DFT results

r2SCAN gives HfZr2PtAu2Al3 (Amm2, orthorhombic) (-3% biaxial strain in the (001) plane) a calculated Eg of 0.00 eV. When BaAl2S4 (cubic, Pa-3) is measured, the band gap is 4.1 eV. rSCAN gives barium thioaluminate (BaAl2S4) (I422, tetragonal) a calculated Eg of 4.15 eV. PBEsol+DMFT predicts that ordered NiBr0.5Cl1.5 (P1, triclinic) (P1 order with 50% unlike pairs) has a calculated Eg of 3.64 eV. HSE06+D3(BJ) predicts that ordered Hf0.25Zr0.75S0.25Te1.75 (P3m1, trigonal) (-1.6% biaxial strain in the (0001) plane) has a calculated Eg of 0.00 eV. PBE0 predicts that Mg2SnGeO6 (C2/m) has a calculated Eg of 4.98 eV. r2SCAN gives Sr2CaMgCl8 (Cmmm, orthorhombic) a calculated Eg of 5.47 eV. LDA gives Hf2Zr2S5Se3 (Pm) a calculated Eg of 0.26 eV. optB88-vdW gives CaLiSb2 (I4/mmm, tetragonal) (on the lattice of CaMgSb2) a calculated Eg of 0.00 eV. GW (G₀W₀@PBEsol) gives Sr2OTe (P4/nmm, tetragonal) a calculated Eg of 3.18 eV. LDA predicts that In4GaAlN6 (P3, trigonal) has a calculated Eg of 0.45 eV. PBEsol predicts that Ga7As3Sb4 (R3, rhombohedral) (remark: doubtful: the gap is so narrow that the bands may be crossed or inverted) has a calculated Eg of 0.10 eV. PBEsol gives TiAlMo12 (P2/m) (at 12 GPa) a calculated Eg of 0.00 eV. HSE06 gives Hf3InP (Cmcm, orthorhombic) a calculated Eg of 0.00 eV. HSE06 predicts that yttrium pentaphosphide (YP5) (P21/m, monoclinic) (+3% uniaxial strain along [100]) has a calculated Eg of 0.69 eV. HSE06 predicts that Rb2K2CdBi2 (R-3m, rhombohedral) (+2% biaxial strain in the (10-10) plane, other dimensions held) has a calculated Eg of 0.74 eV. HSE06 gives Cd3S2Te (Cm) (+4.5% biaxial strain in the (001) plane) a calculated Eg of 1.38 eV. LDA gives C24H16F4I2N2 (P-1, triclinic) (-1.2% uniaxial strain along [010]) (remark: doubtful: the cells may differ in a second way, such as a distortion that only some of them made, so their differences needn't come from the stated change) a calculated Eg of 3.15 eV. HSE06 gives LaCuAuGe2 (I-4m2, tetragonal) a calculated Eg of 0.00 eV. WC predicts that MoRh8 (I4/mmm, tetragonal) has a calculated Eg of 0.00 eV. r2SCAN gives Mn2AgAl3 (P4/mmm, tetragonal) (-4.5% uniaxial strain along [001]) a calculated Eg of 0.00 eV. r2SCAN predicts that Cs2TcFCl5 (I4mm, tetragonal) has a calculated Eg of 0.00 eV. r²SCAN+rVV10 gives ordered SnSe0.5Te0.5 (Pmn21, orthorhombic) a calculated Eg of 0.56 eV. evGW@r²SCAN predicts that PbNi2Br6 (P-31m, trigonal) has a calculated Eg of 4.65 eV. MS-PBEl predicts that TiAuAl (P63/mmc, hexagonal) (-1.5% biaxial strain in the (10-10) plane) has a calculated Eg of 0.00 eV. Hartree-Fock gives SnCd3STe3 (P3m1) (+1.6% biaxial strain in the (11-20) plane, other dimensions held) a calculated Eg of 5.39 eV. HSE06 gives AuGaTe2 (I-42d) a calculated Eg of 0.27 eV. HSE06 gives Cd4Hg2SeTe5 (Cm, monoclinic) (at 2 GPa) a calculated Eg of 0.96 eV. CAM-B3LYP predicts that ordered CuAl0.5In0.5O2 (R-3m, rhombohedral) has a calculated Eg of 5.23 eV. HSE06 predicts that La2CoAuC (P4/mmm, tetragonal) has a calculated Eg of 0.00 eV. vdW-DF-cx gives ordered Cu2GeTe0.5S0.5Se2 (Cm, monoclinic) (-1% biaxial strain in the (010) plane) a calculated Eg of 0.00 eV. HSE06 predicts that Zn4S2SeTe (I-42m) has a calculated Eg of 2.36 eV. r2SCAN predicts that Ba3CaTe2Se2 (Imm2) has a calculated Eg of 2.01 eV.